When the band of the Hf-O stretch of OH bonded to Ga and Hf (mixed with the skeletal bend at Ga bonded to two C and two O; one mode per cell) at the reacting site after the step Hf-O-H* + GaMe3 → Hf-O-GaMe2* + CH4 (earlier: HfCl4 binds at O-H and loses Cl as HCl, then H2O replaces the grafted group's Cl with OH, releasing HCl (three times)) on alpha-cristobalite SiO2 (101) surface carrying 4.9 × 10¹⁴ single silanols/cm² (1.6 nm² cell) is calculated with r²SCAN+rVV10 (remark: the product may have lower forms), the mean length of the stretching bonds is 2.026 Å, the Cartesian force constant between the bond's two atoms (along the bond) is 14.6 eV/Å² and the share of the named motion in the band is 55 %.